Simulation summary

Calculations on Y2ScIn3Al2N8 in Pm with r2SCAN (remark: doubtful: it includes the strain energy of another functional's geometry) yield a mixing energy relative to YSc2AlN4 and YIn2AlN4 in the R3m structure of 13.57 meV/atom.